Calculated properties

compound  symmetry  method  result
orthorhombic Ca3CrN3  Cmcm  LDA  density of electronic states g(E) within roughly 0.4 eV on either side of the Fermi level 0.425 states/eV per atom; spin polarisation near the Fermi level 27.28 %
monoclinic As2OSe2  C2/m  HSE06+D3  theoretical band gap 1.39 eV